Simulation summary

Task: estimate the transition-state theory on optB88-vdW//r2SCAN+rVV10 result for the reaction MoOCl4 → MoOCl3* + Cl* on hydroxylated m-ZrO2(-111) slab carrying 4.5 bridging OH per nm² (in-plane cell area 1.33 nm², pressure of the gas 10 Pa) (remark: r2SCAN+rVV10 missed its lab check on sticking probabilities; includes a rearrangement of the surface; with estimated vibrations).
Answer: log10(k/s⁻¹) from the adsorbed state at 250 °C 6.4

Q: What does transition-state theory on HSE06-D3(BJ)//r2SCAN+rVV10 give for the reaction Ru(chd)(CO)2* + H2 → RuH(CO)2(chd·H)* (and then RuC8H10O2 leaves to the gas) on amorphous Si3N4 with 4.3 NH2 and 4.3 NH per nm², carrying the product of Ru(chd)(CO)3 → Ru(chd)(CO)2* + CO (in-plane cell area 1.16 nm², pressure of the gas 10 Pa) (remark: not checked against measurements; its edge-sharing tetrahedra may be unusually reactive; one patch of a glass that a learned potential made; the slab has a lower form)?
A: The log10(k/s⁻¹) from the adsorbed state at 250 °C is 3.8.

Task: estimate the transition-state theory on optB88-vdW//r2SCAN+rVV10 result for the reaction [C4H7O]* + Ru(EtCp)2 → EtCp* + [C4H7O]Ru(EtCp)* (Ru(EtCp)2 = bis(ethylcyclopentadienyl)ruthenium) at a full inhibitor layer of butanal (bound by butanal → C4H7O* + ½ H2; 6.1 per nm²) on bare Co(0001) (1.47 nm² cell, gas at 10 Pa) (remark: not checked against measurements; a structure isn't fully relaxed; a surface atom is drawn up, over an unknown barrier; from a constrained structure, not a true saddle; with estimated vibrations).
Answer: log10(k/s⁻¹) from the adsorbed state at 250 °C -68.2

Task: estimate the transition-state theory on rev-vdW-DF2//r2SCAN+rVV10 result for the reaction HfCpCl3 → Hf(C5H5)Cl2* + Cl* (HfCpCl3 = trichloro(cyclopentadienyl)hafnium) on amorphous Ta2O5 with 4.7 OH per 100 Å² of surface (in-plane cell area 1.27 nm², pressure of the gas 10 Pa) (remark: this method missed its lab check on sticking probabilities; includes a surface proton's move; one patch of a glass that a learned potential made; the saddle may be that of another motion; the slab has a lower form).
Answer: log10(k/s⁻¹) from the adsorbed state at 250 °C 2.7

Q: What does transition-state theory on ωB97M-V//r2SCAN+rVV10 give for the reaction MoOF4 → MoOF3* + F* at a full inhibitor layer of (dimethylamino)trimethylsilane (bound by SiMe3(NMe2) + H* → SiC3H9* + C2H7N; 2.8 per nm²), less one molecule per cell, on amorphous SiO2 with 4.1 OH per 100 Å² of surface (in-plane cell area 1.45 nm², pressure of the gas 10 Pa) (remark: not checked against measurements; an unconfirmed saddle; one patch of a glass that a learned potential made; the slab has a lower form; with estimated vibrations)?
A: The log10(k/s⁻¹) from the adsorbed state at 400 °C is 5.4.

Q: What does transition-state theory on ωB97M-V//r2SCAN+rVV10 give for the reaction C3H9Si* + H2 → C3H10Si + H* at a full inhibitor layer of (dimethylamino)trimethylsilane (bound by SiMe3(NMe2) + H* → SiC3H9* + C2H7N; 2.7 per nm²) on amorphous Al2O3 with 7.2 OH per 100 Å² of surface (in-plane cell area 1.11 nm², pressure of the gas 10 Pa) (remark: r2SCAN+rVV10 missed its lab check on layers' densities and losses; one patch of a glass that a learned potential made; the slab has a lower form; with estimated vibrations)?
A: The log10(k/s⁻¹) from the adsorbed state at 250 °C is -13.5.

Task: estimate the transition-state theory on rev-vdW-DF2//r2SCAN+rVV10 result for the reaction Hf(NMe2)4 → Hf(NMe2)3* + NMe2* (Hf(NMe2)4 = tetrakis(dimethylamido)hafnium) at a full inhibitor layer of 3-hexyne (bound by hexyne → C6H9* + ½ H2; 3.0 per nm²) on Pt(111) (clean surface) (in-plane cell area 1.67 nm², pressure of the gas 10 Pa) (remark: not checked against measurements; from a constrained structure, not a true saddle; with estimated vibrations).
Answer: log10(k/s⁻¹) from the adsorbed state at 250 °C -36.5

Task: estimate the transition-state theory on rev-vdW-DF2//r2SCAN+rVV10 result for the reaction Ru(tmm)(CO)3 → Ru(tmm)(CO)2* + CO (Ru(tmm)(CO)3 = tricarbonyl(trimethylenemethane)ruthenium) at a full inhibitor layer of acetic acid (bound by AcOH + OH* → C2H3O2* + H2O; 3.4 per nm²), less one molecule per cell, on amorphous WO3 with 4.1 × 10¹⁴ OH/cm² (model of W native oxide) (in-plane cell area 1.46 nm², pressure of the gas 10 Pa) (remark: not checked against measurements; from a constrained structure, not a true saddle; one patch of a glass that a learned potential made; with estimated vibrations).
Answer: log10(k/s⁻¹) from the adsorbed state at 250 °C -4.0

Task: estimate the transition-state theory on rev-vdW-DF2//r2SCAN+rVV10 result for the reaction [C5H7O2]* + MoCp2H2 → H* + [C5H7O2]MoH(C5H5)2* (MoCp2H2 = bis(cyclopentadienyl)dihydridomolybdenum) at a full inhibitor layer of acetylacetone (enol) (bound by Hacac → C5H7O2* + ½ H2; 2.7 per nm²) on W(110) (clean surface) (in-plane cell area 1.48 nm², pressure of the gas 10 Pa) (remark: not checked against measurements; from a constrained structure, not a true saddle; with estimated vibrations).
Answer: log10(k/s⁻¹) from the adsorbed state at 250 °C -41.0

Q: What does transition-state theory on rev-vdW-DF2//r2SCAN+rVV10 give for the reaction [C5H7O2]* + HfCp(NMe2)3 → NMe2* + [C5H7O2]Hf(C5H5)(NMe2)2* (HfCp(NMe2)3 = (cyclopentadienyl)tris(dimethylamido)hafnium) at a full inhibitor layer of acetylacetone (enol) (bound by Hacac + OH* → C5H7O2* + H2O; 3.3 per nm²), less one molecule per cell, on amorphous HfO2 with 6.7 OH per 100 Å² of surface (in-plane cell area 1.19 nm², pressure of the gas 10 Pa) (remark: not checked against measurements; a higher saddle may lie on the way; from a constrained structure, not a true saddle; one patch of a glass that a learned potential made; with estimated vibrations)?
A: The log10(k/s⁻¹) from the adsorbed state at 250 °C is -16.0.

Task: estimate the transition-state theory on rev-vdW-DF2//r2SCAN+rVV10 result for the reaction SiMe2(nBu)(NMe2) → SiMe2(nBu)* + NMe2* (SiMe2(nBu)(NMe2) = butyl(dimethylamino)dimethylsilane) on Ru(0001) (clean surface) (in-plane cell area 1.01 nm², pressure of the gas 10 Pa) (remark: this method missed its lab check on sticking probabilities; a lower path may exist; crowded by its periodic images; with estimated vibrations).
Answer: log10(k/s⁻¹) from the adsorbed state at 250 °C 2.7

Task: estimate the transition-state theory on rev-vdW-DF2//r2SCAN+rVV10 result for the reaction AlMe3 → AlMe2* + Me* (AlMe3 = trimethylaluminium) at a full inhibitor layer of butanethiol (bound by BuSH → C4H9S* + ½ H2; 6.1 per nm²), less one molecule per cell, on Cu(111) (clean surface) (in-plane cell area 1.48 nm², pressure of the gas 10 Pa) (remark: not checked against measurements; from a constrained structure, not a true saddle; the top may be a constrained point on the way into the layer; with estimated vibrations).
Answer: log10(k/s⁻¹) from the adsorbed state at 250 °C 7.9

Q: What does transition-state theory on rev-vdW-DF2//r2SCAN+rVV10 give for the reaction Hf(NMe2)4 → C8H23HfN4* + H* (by C-H scission; Hf(NMe2)4 = tetrakis(dimethylamido)hafnium) at a full inhibitor layer of acetic acid (bound by AcOH + OH* → C2H3O2* + H2O; 3.8 per nm²) on disordered RuO2/Ru(0001) with 3.8 OH nm⁻², a stand-in for ruthenium's native oxide (in-plane cell area 1.57 nm², pressure of the gas 10 Pa) (remark: not checked against measurements; its electronic state is in doubt; one patch of a glass that a learned potential made; with estimated vibrations)?
A: The log10(k/s⁻¹) from the adsorbed state at 250 °C is 1.0.

Q: What does transition-state theory on optB88-vdW//r2SCAN+rVV10 give for the reaction Mo(CO)6 → Mo(CO)6* (between the inhibitors) at a full inhibitor layer of (dimethylamino)trimethylsilane (bound by SiMe3(NMe2) → SiC5H14N* + ½ H2; 2.0 per nm²) on Mo(110) (clean surface) (in-plane cell area 1.54 nm², pressure of the gas 10 Pa) (remark: not checked against measurements; from a constrained structure, not a true saddle; its electronic state is in doubt; the inhibitors move aside, over an unknown barrier; the top may be a constrained point on the way into the layer; with estimated vibrations)?
A: The log10(k/s⁻¹) from the adsorbed state at 250 °C is 3.7.

Task: estimate the transition-state theory on optB88-vdW//r2SCAN+rVV10 result for the reaction O-H* + HfCp(OMe)3 → O-Hf(OMe)3* + CpH (HfCp(OMe)3 = (cyclopentadienyl)trimethoxohafnium) on amorphous TiO2 with 4.1 OH per 100 Å² of surface (in-plane cell area 1.46 nm², pressure of the gas 10 Pa) (remark: r2SCAN+rVV10 missed its lab check on sticking probabilities; a higher saddle may lie on the way; one patch of a glass that a learned potential made; with estimated vibrations).
Answer: log10(k/s⁻¹) from the adsorbed state at 250 °C 5.6

Task: estimate the transition-state theory on rev-vdW-DF2//r2SCAN+rVV10 result for the reaction [C2H3O2]* + Ru(chd)(CO)3 → [C2H3O2]Ru(chd)(CO)2* + CO (Ru(chd)(CO)3 = tricarbonyl(1,3-cyclohexadiene)ruthenium) at a full inhibitor layer of acetic acid (bound by AcOH → C2H3O2* + ½ H2; 5.6 per nm²), less one molecule per cell, on bare TiN(100) (1.78 nm² cell, gas at 10 Pa) (remark: not checked against measurements; from a constrained structure, not a true saddle; its electronic state is in doubt; with estimated vibrations).
Answer: log10(k/s⁻¹) from the adsorbed state at 250 °C -20.5